Compound	Symmetry	Method	ρ(300 K) for 8 nm × 8 nm wire [μΩ·cm]
orthorhombic LaCo2NiB2	Cmmm	PBEsol	13.6